1. non-crystalline InGaZnO4, In atom (bonded to 5 O; 3.59 Å from the defect) at interstitial H (charge -1; as a hydroxyl; nearest metals Zn at 2.3 Å, Zn at 2.5 Å, Ga at 2.6 Å, Zn at 2.6 Å and Ga at 2.7 Å): HSE06 on r2SCAN geometries (remark: such values missed their lab check, which had only other elements; a learned potential made the glass; metals trap two of the electrons, and in HSE06 such forms are almost never as stable as charge +1; the sign means little, as η is near 1) ¹¹⁵In NQCC (C_Q) -223 MHz